Calculated properties

PBEsol predicts that Li$_{16}$Cu$_{32}$GaGe$_3$Si$_{12}$ (space group Im$\bar{3}$m) (wavelength: 633, thickness: 10) has a contrast of the reflectance between polarisations at 633 nm of 0 points and a redness a* less yellowness b* of 32.
r2SCAN predicts that Si13C12N (space group R3) has a contrast of the reflectance between polarisations at 633 nm of 0 points, a mean ε2 of the transitions between bands from 800 to 2500 nm of 1.1, a mean absorption of a small sphere in water from 700 to 1350 nm of 21.1 μm² per μm³ and a mean absorption of a small sphere in water from 400 to 700 nm of 0.8 μm² per μm³.
PBEsol gives SrLa2B15H2 (space group I4/mmm) (wavelength: 633, thickness: 10) a contrast of the reflectance between polarisations at 633 nm of 2 points, a mean absorption of a small sphere in water from 400 to 700 nm of 8.7 μm² per μm³, a mean absorption of a small sphere in water from 700 to 1350 nm of 20.8 μm² per μm³ and a mean ε2 of the transitions between bands from 800 to 2500 nm of 13.7.
r2SCAN predicts that 2H-tantalum disulphide has a contrast of the reflectance between polarisations at 633 nm of 6 points.
r2SCAN+rVV10 predicts that In$_3$SnO$_6$ (indium tin oxide) (space group Ia$\bar{3}$) has a contrast of the reflectance between polarisations at 633 nm of 0 points, a mean ε2 of the transitions between bands from 800 to 2500 nm of 1.7, a mean absorption of a small sphere in water from 700 to 1350 nm of 40.6 μm² per μm³ and a mean absorption of a small sphere in water from 400 to 700 nm of 2.8 μm² per μm³.
r2SCAN predicts that Nb$_3$N$_4$ (niobium nitride) (space group Pm$\bar{3}$m) has a contrast of the reflectance between polarisations at 633 nm of 0 points.
PBEsol predicts that the Mg-Pd-Sn compound Mg$_4$Pd$_5$Sn$_4$ (space group P$\bar{4}$3m) (wavelength: 633, thickness: 10) has a contrast of the reflectance between polarisations at 633 nm of 0 points.
r2SCAN predicts that CaInO$_2$ (calcium indium oxide) (space group R$\bar{3}$m) has a contrast of the reflectance between polarisations at 633 nm of 17 points and a redness a* less yellowness b* of 6.0.